| Compound | Space group | Functional | Hill shear modulus [GPa] | Hill-averaged Young's modulus [GPa] | c11 [GPa] | c12 [GPa] | c13 [GPa] | c33 [GPa] |
|---|---|---|---|---|---|---|---|---|
| trigonal ErAlSi2 | P-3m1 | PET-OMat-S (machine-learned potential) | 38.96 | 100.8 | 134.8 | 71.06 | 50.50 | 122.2 |
| rhombohedral Co2AgSi4 | R-3m | PET-OMat-S (machine-learned potential) | 32.44 | 89.13 | 195.6 | 103.7 | 54.65 | 241.6 |